Calculated properties

When cubic aluminum arsenide AlAs [#216] (tensile axis [111], superimposed isotropic tension held at 2 GPa, remaining stresses relaxed, with the hydrostatically expanded crystal as the stress and strain reference) is calculated with r2SCAN, the volume change (at 1% tensile strain) is 0.7 %, the volume change (at 2.5% tensile strain) is 1.7 %, the volume change (at 5% tensile strain) is 3.5 %, the volume change (at 7.5% tensile strain) is 5.4 %, the volume change (at 10% tensile strain) is 7.4 % and the volume change (at 12.5% tensile strain) is 9.6 %.